DFT results

When a neutral Y-site vacancy in hexagonal YAuSi (P6_3mc) (24-atom host supercell) is calculated with WC, the electronic DOS in a window of about ±0.4 eV centered on the Fermi energy is 0.462 states/eV per atom.